Compound; Case; Functional; Remark; Result
amorphous In-Ga-Zn oxide (In:Ga:Zn = 5:1:3); "O atom (bonded to 2 In and 2 Zn; to 3 In and 2 Zn without the defect; 3.66 Å from the defect) at interstitial H (charge -1; as a hydroxyl; nearest metals Ga at 2.4 Å, Ga at 2.6 Å, Zn at 2.6 Å, In at 2.7 Å and In at 2.8 Å)"; r²SCAN; "not checked against measurements; a learned potential made the glass; it may ionize in a larger cell; metals trap two of the electrons, and in HSE06 such forms are almost never as stable as charge +1; includes a lasting rearrangement of the glass; without the cell's charged background, about 0.2 eV higher per unit of positive charge; with the core hole its sign may differ"; "O 1s XPS binding energy shift (initial-state approximation) referenced to the mean of all O sites in the defect-free film 0.04 eV; initial-state O 1s core-level binding energy shift relative to the same atom in the defect-free structure -0.28 eV"
amorphous In-Ga-Zn oxide (In:Ga:Zn = 3:1:1); "O atom (bonded to 2 In and 1 Ga; 3.00 Å from the defect) at an O vacancy (charge +2; the missing O was bonded to 3 In; nearest metals In at 2.6 Å, In at 2.6 Å, In at 2.7 Å, In at 3.1 Å and In at 3.5 Å)"; r²SCAN; "not checked against measurements; a learned potential made the glass; without the cell's charged background, about 0.2 eV higher per unit of positive charge; with the core hole its sign may differ"; "O 1s XPS binding energy shift (initial-state approximation) referenced to the mean of all O sites in the defect-free film 0.41 eV; initial-state O 1s core-level binding energy shift relative to the same atom in the defect-free structure 0.12 eV"
amorphous In-Zn-O with In:Zn = 1:1; "O atom (bonded to 1 In and 3 Zn; 3.31 Å from the defect) at interstitial H (charge -1; as a hydroxyl; nearest metals Zn at 2.5 Å, In at 2.6 Å, In at 2.7 Å, Zn at 2.8 Å and In at 2.8 Å)"; r²SCAN; "not checked against measurements; a learned potential made the glass; it may ionize in a larger cell; metals trap two of the electrons, and in HSE06 such forms are almost never as stable as charge +1; includes a lasting rearrangement of the glass; without the cell's charged background, about 0.2 eV higher per unit of positive charge; with the core hole its sign may differ"; "O 1s XPS binding energy shift (initial-state approximation) referenced to the mean of all O sites in the defect-free film -0.13 eV; initial-state O 1s core-level binding energy shift relative to the same atom in the defect-free structure -0.26 eV"
low-density a-InGaZnO₄ (ρ = 5.53 g/cm³); "O atom (bonded to 1 Ga and 2 Zn; 2.87 Å from the defect) at an O vacancy holding one H (charge -1; as H on metal; the missing O was bonded to 2 In and 1 Ga; nearest metals Ga at 2.0 Å, In at 2.6 Å, In at 2.9 Å, Ga at 2.9 Å and Zn at 3.3 Å)"; r²SCAN; "not checked against measurements; a learned potential made the glass; metals trap two of the electrons, and in HSE06 such forms are almost never as stable as charge +1; without the cell's charged background, about 0.2 eV higher per unit of positive charge; with the core hole its sign may differ"; "O 1s XPS binding energy shift (initial-state approximation) referenced to the mean of all O sites in the defect-free film -0.12 eV; initial-state O 1s core-level binding energy shift relative to the same atom in the defect-free structure 0.00 eV"
amorphous In-Ga-Zn oxide (In:Ga:Zn = 1:3:2); "O atom (bonded to 1 In and 2 Ga; 1.69 Å from the defect) at interstitial H (charge -1; as a hydroxyl; nearest metals Ga at 2.4 Å, Ga at 2.5 Å, Ga at 2.5 Å, Ga at 2.7 Å and In at 3.3 Å)"; r²SCAN; "not checked against measurements; a learned potential made the glass; it may ionize in a larger cell; metals trap two of the electrons, and in HSE06 such forms are almost never as stable as charge +1; without the cell's charged background, about 0.2 eV higher per unit of positive charge; with the core hole its sign may differ"; "O 1s XPS binding energy shift (initial-state approximation) referenced to the mean of all O sites in the defect-free film 0.40 eV; initial-state O 1s core-level binding energy shift relative to the same atom in the defect-free structure 0.27 eV"
amorphous InGaZnO_x (In/Ga/Zn molar ratio 10/1/1); "O atom (bonded to 4 In; 2.85 Å from the defect) at an O vacancy (charge 0; the missing O was bonded to 2 In and 1 Ga; nearest metals Ga at 1.8 Å, In at 2.1 Å, In at 2.6 Å, In at 3.1 Å and In at 3.2 Å)"; r²SCAN; "not checked against measurements; a learned potential made the glass; it may ionize in a larger cell; with the core hole its sign may differ"; "O 1s XPS binding energy shift (initial-state approximation) referenced to the mean of all O sites in the defect-free film 0.14 eV; initial-state O 1s core-level binding energy shift relative to the same atom in the defect-free structure 0.12 eV"
amorphous InGaZnO_x (In/Ga/Zn molar ratio 2/1/2); "O atom (bonded to 3 In and 1 Zn; 2.98 Å from the defect) at interstitial H (charge +1; as a hydroxyl; nearest metals Zn at 2.4 Å, Zn at 2.5 Å, In at 2.8 Å, Ga at 3.0 Å and In at 3.1 Å)"; r²SCAN; "not checked against measurements; a learned potential made the glass; without the cell's charged background, about 0.2 eV higher per unit of positive charge; with the core hole its sign may differ"; "O 1s XPS binding energy shift (initial-state approximation) referenced to the mean of all O sites in the defect-free film -0.07 eV; initial-state O 1s core-level binding energy shift relative to the same atom in the defect-free structure 0.09 eV"
amorphous InGaZnO_x (In/Ga/Zn molar ratio 4/2/3); "O atom (bonded to 2 In and 2 Zn; 3.30 Å from the defect) at an O vacancy (charge +2; the missing O was bonded to 2 In and 2 Zn; nearest metals Zn at 2.3 Å, In at 2.5 Å, Zn at 2.6 Å, In at 3.1 Å and In at 3.3 Å)"; r²SCAN; "not checked against measurements; a learned potential made the glass; without the cell's charged background, about 0.2 eV higher per unit of positive charge; with the core hole its sign may differ"; "O 1s XPS binding energy shift (initial-state approximation) referenced to the mean of all O sites in the defect-free film 0.19 eV; initial-state O 1s core-level binding energy shift relative to the same atom in the defect-free structure 0.25 eV"
glassy In₂O₃; "O atom (bonded to 4 In; 3.25 Å from the defect) at an O vacancy (charge 0; the missing O was bonded to 3 In; nearest metals In at 1.9 Å, In at 2.4 Å, In at 3.1 Å, In at 3.7 Å and In at 3.8 Å)"; r²SCAN; "not checked against measurements; a learned potential made the glass; the structure isn't a minimum in HSE06; it may ionize in a larger cell; includes a lasting rearrangement of the glass; with the core hole its sign may differ"; "O 1s XPS binding energy shift (initial-state approximation) referenced to the mean of all O sites in the defect-free film 0.36 eV; initial-state O 1s core-level binding energy shift relative to the same atom in the defect-free structure -0.21 eV"
amorphous InGaZnO_x (In/Ga/Zn molar ratio 1/1/4); "O atom (bonded to 2 Ga and 1 Zn; 2.90 Å from the defect) at an O vacancy holding one H (charge -1; as H on metal; the missing O was bonded to 1 In and 3 Zn; nearest metals Zn at 1.6 Å, Zn at 1.8 Å, In at 2.0 Å, Zn at 2.1 Å and Zn at 3.5 Å)"; r²SCAN; "not checked against measurements; a learned potential made the glass; it may ionize in a larger cell; metals trap two of the electrons, and in HSE06 such forms are almost never as stable as charge +1; without the cell's charged background, about 0.2 eV higher per unit of positive charge; with the core hole its sign may differ"; "O 1s XPS binding energy shift (initial-state approximation) referenced to the mean of all O sites in the defect-free film 0.06 eV; initial-state O 1s core-level binding energy shift relative to the same atom in the defect-free structure -0.04 eV"
amorphous InGaZnO_x (In/Ga/Zn molar ratio 1/3/6); "O atom (bonded to 4 Zn; 3.61 Å from the defect) at interstitial H (charge -1; as H on metal; nearest metals Zn at 1.7 Å, Zn at 1.7 Å, Zn at 2.9 Å, Ga at 3.0 Å and Zn at 3.3 Å)"; r²SCAN; "not checked against measurements; a learned potential made the glass; usually not the lowest form at this charge; includes a lasting rearrangement of the glass; without the cell's charged background, about 0.2 eV higher per unit of positive charge; with the core hole its sign may differ"; "O 1s XPS binding energy shift (initial-state approximation) referenced to the mean of all O sites in the defect-free film -0.21 eV; initial-state O 1s core-level binding energy shift relative to the same atom in the defect-free structure -0.03 eV"
amorphous In-Ga-O with In:Ga = 1:5; "O atom (bonded to 1 In and 2 Ga; 2.95 Å from the defect) (the higher in shift of 2 such) at an O vacancy holding two H (charge 0; as two H on metals; the missing O was bonded to 3 Ga; nearest metals Ga at 2.0 Å, Ga at 2.0 Å, Ga at 2.5 Å, Ga at 3.2 Å and Ga at 3.6 Å)"; r²SCAN; "not checked against measurements; a learned potential made the glass; with the core hole its sign may differ"; "O 1s XPS binding energy shift (initial-state approximation) referenced to the mean of all O sites in the defect-free film -0.41 eV; initial-state O 1s core-level binding energy shift relative to the same atom in the defect-free structure -0.09 eV"
amorphous InGaZnO_x (In/Ga/Zn molar ratio 2/2/1); "O atom (of a hydroxyl; neighbours Ga at 2.07 Å (which has 5 O), In at 2.27 Å (5 O), In at 2.35 Å (6 O); H at 0.969 Å; 0.97 Å from the defect) at interstitial H (charge -1; as a hydroxyl; nearest metals Ga at 2.4 Å, In at 2.6 Å, In at 2.7 Å, In at 3.2 Å and In at 3.2 Å)"; r²SCAN; "not checked against measurements; a learned potential made the glass; metals trap two of the electrons, and in HSE06 such forms are almost never as stable as charge +1; includes a lasting rearrangement of the glass; without the cell's charged background, about 0.2 eV higher per unit of positive charge; with the core hole its sign may differ"; "O 1s XPS binding energy shift (initial-state approximation) referenced to the mean of all O sites in the defect-free film 0.25 eV; initial-state O 1s core-level binding energy shift relative to the same atom in the defect-free structure 0.50 eV"
amorphous InGaZnO_x (In/Ga/Zn molar ratio 1/4/1); "O atom (neighbours Ga at 1.82 Å (which has 4 O), Ga at 1.88 Å (4 O), Zn at 1.99 Å (4 O); H at 2.27 Å; 2.27 Å from the defect) at interstitial H (charge -1; as H on metal; nearest metals Ga at 1.6 Å, Ga at 1.7 Å, Ga at 2.9 Å, Ga at 3.1 Å and Ga at 3.2 Å)"; r²SCAN; "not checked against measurements; a learned potential made the glass; usually not the lowest form at this charge; without the cell's charged background, about 0.2 eV higher per unit of positive charge; with the core hole its sign may differ"; "O 1s XPS binding energy shift (initial-state approximation) referenced to the mean of all O sites in the defect-free film -0.61 eV; initial-state O 1s core-level binding energy shift relative to the same atom in the defect-free structure -1.12 eV"
amorphous InGaZnO_x (In/Ga/Zn molar ratio 5/1/6); "O atom (bonded to 1 In and 2 Zn; 2.02 Å from the defect) at interstitial H (charge +1; as a hydroxyl; nearest metals Zn at 2.5 Å, Zn at 2.6 Å, In at 2.6 Å, In at 2.6 Å and In at 2.8 Å)"; r²SCAN; "not checked against measurements; a learned potential made the glass; without the cell's charged background, about 0.2 eV higher per unit of positive charge; with the core hole its sign may differ"; "O 1s XPS binding energy shift (initial-state approximation) referenced to the mean of all O sites in the defect-free film 0.07 eV; initial-state O 1s core-level binding energy shift relative to the same atom in the defect-free structure 0.21 eV"
amorphous In-Ga-O with In:Ga = 1:1; "O atom (bonded to 3 In and 1 Ga; 3.10 Å from the defect) at interstitial H (charge -1; as a hydroxyl; nearest metals In at 2.4 Å, In at 2.5 Å, Ga at 2.8 Å, In at 2.9 Å and In at 3.0 Å)"; r²SCAN; "not checked against measurements; a learned potential made the glass; it may ionize in a larger cell; metals trap two of the electrons, and in HSE06 such forms are almost never as stable as charge +1; includes a lasting rearrangement of the glass; without the cell's charged background, about 0.2 eV higher per unit of positive charge; with the core hole its sign may differ"; "O 1s XPS binding energy shift (initial-state approximation) referenced to the mean of all O sites in the defect-free film 0.03 eV; initial-state O 1s core-level binding energy shift relative to the same atom in the defect-free structure -0.02 eV"
amorphous InGaZnO_x (In/Ga/Zn molar ratio 4/1/1); "O atom (bonded to 3 In; 3.24 Å from the defect) at an O vacancy holding two H (charge 0; as two H on metals; the missing O was bonded to 4 In; nearest metals In at 2.2 Å, In at 2.2 Å, In at 2.2 Å, In at 2.3 Å and In at 3.7 Å)"; r²SCAN; "not checked against measurements; a learned potential made the glass; includes a lasting rearrangement of the glass; with the core hole its sign may differ"; "O 1s XPS binding energy shift (initial-state approximation) referenced to the mean of all O sites in the defect-free film -0.10 eV; initial-state O 1s core-level binding energy shift relative to the same atom in the defect-free structure 0.09 eV"
amorphous In-Zn-O with In:Zn = 1:3; "O atom (of a hydroxyl; neighbours Zn at 1.97 Å (which has 5 O), In at 2.10 Å (6 O); H at 1.011 Å; 1.01 Å from the defect) at interstitial H (charge +1; as a hydroxyl; nearest metals Zn at 2.3 Å, In at 2.5 Å, Zn at 2.7 Å, Zn at 2.7 Å and Zn at 2.8 Å)"; r²SCAN; "not checked against measurements; a learned potential made the glass; includes a lasting rearrangement of the glass; without the cell's charged background, about 0.2 eV higher per unit of positive charge; with the core hole its sign may differ"; "O 1s XPS binding energy shift (initial-state approximation) referenced to the mean of all O sites in the defect-free film 0.16 eV; initial-state O 1s core-level binding energy shift relative to the same atom in the defect-free structure 0.41 eV"
glassy Ga₂O₃; "O atom (bonded to 4 Ga; to 3 Ga without the defect; 2.63 Å from the defect) at an O vacancy holding one H (charge -1; as H on metal; the missing O was bonded to 3 Ga; nearest metals Ga at 1.6 Å, Ga at 1.6 Å, Ga at 2.1 Å, Ga at 3.3 Å and Ga at 3.4 Å)"; r²SCAN; "not checked against measurements; a learned potential made the glass; metals trap two of the electrons, and in HSE06 such forms are almost never as stable as charge +1; without the cell's charged background, about 0.2 eV higher per unit of positive charge; with the core hole its sign may differ"; "O 1s XPS binding energy shift (initial-state approximation) referenced to the mean of all O sites in the defect-free film -0.27 eV; initial-state O 1s core-level binding energy shift relative to the same atom in the defect-free structure -0.17 eV"
amorphous In-Ga-O with In:Ga = 1:2; "O atom (bonded to 1 In and 2 Ga; to 2 In and 1 Ga without the defect; 2.08 Å from the defect) at an O vacancy holding one H (charge +1; as H on metal; the missing O was bonded to 2 In and 2 Ga; nearest metals Ga at 1.8 Å, Ga at 2.2 Å, In at 2.3 Å, In at 2.7 Å and Ga at 3.5 Å)"; r²SCAN; "not checked against measurements; a learned potential made the glass; includes a lasting rearrangement of the glass; without the cell's charged background, about 0.2 eV higher per unit of positive charge; with the core hole its sign may differ"; "O 1s XPS binding energy shift (initial-state approximation) referenced to the mean of all O sites in the defect-free film 0.03 eV; initial-state O 1s core-level binding energy shift relative to the same atom in the defect-free structure 0.37 eV"
amorphous Ga-Zn-O with Ga:Zn = 1:5; "O atom (bonded to 4 Zn; 2.89 Å from the defect) at interstitial H (charge -1; as H on metal; nearest metals Zn at 1.6 Å, Zn at 2.7 Å, Zn at 2.8 Å, Zn at 3.0 Å and Zn at 3.2 Å)"; r²SCAN; "not checked against measurements; a learned potential made the glass; usually not the lowest form at this charge; includes a lasting rearrangement of the glass; without the cell's charged background, about 0.2 eV higher per unit of positive charge; with the core hole its sign may differ"; "O 1s XPS binding energy shift (initial-state approximation) referenced to the mean of all O sites in the defect-free film 0.02 eV; initial-state O 1s core-level binding energy shift relative to the same atom in the defect-free structure 0.00 eV"
amorphous InGaZnO_x (In/Ga/Zn molar ratio 2/3/1); "O atom (bonded to 2 In, 1 Ga and 1 Zn; 3.59 Å from the defect) at interstitial H (charge -1; as a hydroxyl; nearest metals Ga at 2.3 Å, Ga at 2.4 Å, Ga at 2.5 Å, In at 2.5 Å and In at 2.8 Å)"; r²SCAN; "not checked against measurements; a learned potential made the glass; it may ionize in a larger cell; metals trap two of the electrons, and in HSE06 such forms are almost never as stable as charge +1; without the cell's charged background, about 0.2 eV higher per unit of positive charge; with the core hole its sign may differ"; "O 1s XPS binding energy shift (initial-state approximation) referenced to the mean of all O sites in the defect-free film 0.20 eV; initial-state O 1s core-level binding energy shift relative to the same atom in the defect-free structure -0.05 eV"
o-phase Hf₀.₅Zr₀.₅O₂ with W(001) top and bottom electrodes; model's only O atom bonded to one W and one Zr in the orthorhombic Hf0.5Zr0.5O2 in a stack; PBEsol on r²SCAN geometries; "atoms' shifts narrowly missed their lab check; one small model of the interface; the shift's zero is unsure by a few tenths of an eV"; initial-state O 1s binding-energy shift (relative to the mean line 3 to 5.5 Å from the metal in the orthorhombic Hf0.5Zr0.5O2) 0.22 eV
amorphous InGaZnO_x (In/Ga/Zn molar ratio 2/1/1); "O atom (bonded to 2 In and 1 Ga; 3.47 Å from the defect) at interstitial H (charge -1; as H on metal; nearest metals Zn at 1.6 Å, Zn at 1.7 Å, In at 2.6 Å, Ga at 2.9 Å and Zn at 3.2 Å)"; r²SCAN; "not checked against measurements; a learned potential made the glass; usually not the lowest form at this charge; includes a lasting rearrangement of the glass; without the cell's charged background, about 0.2 eV higher per unit of positive charge; with the core hole its sign may differ"; "O 1s XPS binding energy shift (initial-state approximation) referenced to the mean of all O sites in the defect-free film 0.58 eV; initial-state O 1s core-level binding energy shift relative to the same atom in the defect-free structure 0.14 eV"
amorphous In-Zn-O with In:Zn = 1:2; "O atom (bonded to 1 In and 3 Zn; 3.34 Å from the defect) at an O vacancy holding two H (charge +2; as one H on metal and a hydroxyl; the missing O was bonded to 2 In and 2 Zn; nearest metals Zn at 2.0 Å, In at 2.1 Å, In at 2.6 Å, Zn at 3.0 Å and Zn at 3.0 Å)"; r²SCAN; "not checked against measurements; a learned potential made the glass; without the cell's charged background, about 0.2 eV higher per unit of positive charge; with the core hole its sign may differ"; "O 1s XPS binding energy shift (initial-state approximation) referenced to the mean of all O sites in the defect-free film 0.33 eV; initial-state O 1s core-level binding energy shift relative to the same atom in the defect-free structure 0.06 eV"
amorphous Ga-Zn-O with Ga:Zn = 1:1; "O atom (bonded to 2 Ga and 2 Zn; 3.57 Å from the defect) at interstitial H (charge +1; as a hydroxyl; nearest metals Zn at 2.4 Å, Zn at 2.4 Å, Zn at 2.5 Å, Ga at 2.6 Å and Ga at 2.7 Å)"; r²SCAN; "not checked against measurements; a learned potential made the glass; includes a lasting rearrangement of the glass; without the cell's charged background, about 0.2 eV higher per unit of positive charge; with the core hole its sign may differ"; "O 1s XPS binding energy shift (initial-state approximation) referenced to the mean of all O sites in the defect-free film 0.16 eV; initial-state O 1s core-level binding energy shift relative to the same atom in the defect-free structure 0.03 eV"